{"compound": "InGaZnO4 (amorphous)", "system": "O atom (of a hydroxyl; neighbours Ga at 1.89 Å (which has 4 O), Zn at 2.01 Å (5 O); H at 0.971 Å; 0.97 Å from the defect) at interstitial H (charge +1; as a hydroxyl; nearest metals Zn at 2.2 Å, Ga at 2.4 Å, In at 2.7 Å, Ga at 2.8 Å and In at 2.9 Å)", "method": "HSE06 ΔSCF on r2SCAN geometries", "remark": "a learned potential made the glass; without the cell's charged background, about 0.2 eV higher per unit of positive charge", "O 1s chemical shift in binding energy, referenced to the average of all O sites in the defect-free film [eV]": 1.49}
{"compound": "quartz (silica)", "space_group": "P3_221", "system": "magnesium–germanium complex (Mg_Si–Ge_Si), charge -2, atom: O with 1 Ge at 1.68 Å and 1 Mg at 1.92 Å, 1.7 Å from the defect", "method": "HSE06 ΔSCF on r2SCAN geometries", "remark": "such values missed their lab check", "O 1s core-level shift relative to the perfect crystal [eV]": -4.15}
{"compound": "amorphous HfO2 layer between (001)-oriented TiN electrodes", "system": "O atom (bonded to 2 Hf at 1.98 to 2.04 Å and 1 Ti at 2.22 Å; 2.2 Å into the amorphous HfO2 from the electrode's outer plane) in a stack", "method": "LAK ΔSCF on r2SCAN geometries", "remark": "atoms' shifts narrowly missed their lab check; one small model of the interface; the stack has a lower, rebuilt form; the shift's zero is unsure by a few tenths of an eV", "O 1s XPS chemical shift referenced to the average binding energy of amorphous HfO2 sites 3 to 5.5 Å from the metal [eV]": -0.34}
{"compound": "nitrided SiO2/Si(001)", "system": "O atom (bonded to 2 Si at 1.61 to 1.64 Å with an angle of 152°; 2.0 Å from the defect's centre; 5.5 Å into the amorphous SiO2 from the interface) at a Si dangling bond (backed by three O) with added F (charge 0; 5.6 Å into the amorphous SiO2 from the interface) in a stack", "method": "HSE06 ΔSCF", "remark": "atoms' shifts narrowly missed their lab check; one small model of the interface", "EB(O 1s, with defect) − EB(O 1s, same atom without defect) [eV]": 0.37}
{"compound": "bixbyite indium oxide", "space_group": "Ia-3", "system": "oxygen–hydrogen complex (O_i–H_i), charge +1, atom: O with 1 O at 1.49 Å and 3 In at 2.16 to 2.25 Å, bonded to the defect's own O", "method": "HSE06 ΔSCF on r2SCAN geometries", "remark": "such values missed their lab check", "O 1s core-level shift relative to the perfect crystal [eV]": 2.88}
{"compound": "hydroxylated (-111) surface of monoclinic HfO2 with 2.3 terminal and 2.3 bridging OH groups per nm²", "system": "O atom (bonded to C and Si) of intact adsorbed SiPh(OMe)3, 0.76 nm⁻² coverage", "method": "HSE06 ΔSCF on r2SCAN+rVV10 geometries", "remark": "not checked against measurements", "core-level O 1s binding-energy shift (relative to O bonded to C and Si in gaseous SiPh(OMe)3) [eV]": -1.26}
{"compound": "Si(100)-(2×1), with one OH and one H on each dimer, and every OH on the same side of the row", "system": "O atom (in C2H4O2; bonded to H and C) of reacted acetic acid (inserted into a surface Si-Si bond), coverage 0.85 per nm²", "method": "r2SCAN ΔSCF on r2SCAN+rVV10 geometries", "remark": "not checked against measurements; other products may be lower", "ΔBE(O 1s) vs. O bonded to H and C in AcOH(g) [eV]": -2.74, "initial-state part of the O 1s shift (relative to O bonded to H and C in gaseous AcOH) [eV]": -0.55, "final-state (screening) part of the O 1s shift (relative to O bonded to H and C in gaseous AcOH) [eV]": -2.19}
{"compound": "a-HfO2 on a-InGa3Zn2O8", "system": "O atom (bonded to 1 N at 1.49 Å, 1 Ga at 1.91 Å and 1 Zn at 2.19 Å; bonded to the added N; 6.0 Å into the amorphous InGa3Zn2O8 from the interface) at an O vacancy with added N (charge +1; 6.7 Å into the amorphous InGa3Zn2O8 from the interface) in a stack", "method": "HSE06 ΔSCF", "remark": "atoms' shifts narrowly missed their lab check; one small model of the interface; includes a wider rearrangement of the stack", "oxygen 1s binding energy minus its average over the interior of the amorphous InGa3Zn2O8 lacking the defect [eV]": 2.08}
{"compound": "SiO2/Si0.75Ge0.25(001) stack with the Si0.75Ge0.25 coherently strained to silicon", "system": "O atom (bonded to 1 H at 0.97 Å and 2 Si at 1.73 to 1.89 Å; bonded to the added H; 0.9 Å into the amorphous SiO2 from the interface) at interstitial H (charge +1; 1.4 Å into the amorphous SiO2 from the interface) in a stack", "method": "HSE06 ΔSCF", "remark": "atoms' shifts narrowly missed their lab check; one small model of the interface; the alloy is an ordered stand-in", "EB(O 1s, with defect) − EB(O 1s, same atom without defect) [eV]": 3.54}
{"compound": "amorphous indium gallium zinc oxide with an atomic ratio of In:Ga:Zn = 1:1:2", "system": "O atom (neighbours Zn at 1.96 Å (which has 4 O), Zn at 2.04 Å (4 O), In at 2.15 Å (6 O), In at 2.15 Å (5 O)), defect-free, melt-quenched sample 6", "method": "HSE06 ΔSCF on r2SCAN geometries", "remark": "not checked against measurements; a learned potential made the glass", "O 1s chemical shift in binding energy, referenced to the average of all O sites in the defect-free film [eV]": 0.05}
{"compound": "amorphous indium gallium zinc oxide with an atomic ratio of In:Ga:Zn = 1:4:1", "system": "O atom (of a hydroxyl; neighbours Ga at 1.86 Å (which has 4 O), Zn at 1.93 Å (4 O); H at 0.994 Å; 0.99 Å from the defect) at interstitial H (charge -1; as a hydroxyl; nearest metals Ga at 2.4 Å, Zn at 2.6 Å, In at 2.8 Å, In at 2.9 Å and Ga at 3.2 Å)", "method": "LAK ΔSCF on r2SCAN geometries", "remark": "a learned potential made the glass; metals trap two of the electrons, and in HSE06 such forms are almost never as stable as charge +1; without the cell's charged background, about 0.2 eV higher per unit of positive charge", "O 1s chemical shift in binding energy, referenced to the average of all O sites in the defect-free film [eV]": 0.87}
{"compound": "amorphous indium gallium zinc oxide with an atomic ratio of In:Ga:Zn = 3:1:2", "system": "O atom (of a hydroxyl; neighbours In at 2.15 Å (which has 6 O), In at 2.17 Å (6 O), Zn at 2.25 Å (5 O); H at 0.970 Å; 0.97 Å from the defect) at interstitial H (charge -1; as a hydroxyl; nearest metals In at 2.6 Å, In at 2.6 Å, Ga at 2.7 Å, Zn at 2.8 Å and In at 3.1 Å)", "method": "r2SCAN ΔSCF", "remark": "a learned potential made the glass; it may ionize in a larger cell; metals trap two of the electrons, and in HSE06 such forms are almost never as stable as charge +1; without the cell's charged background, about 0.2 eV higher per unit of positive charge", "O 1s chemical shift in binding energy, referenced to the average of all O sites in the defect-free film [eV]": 1.52}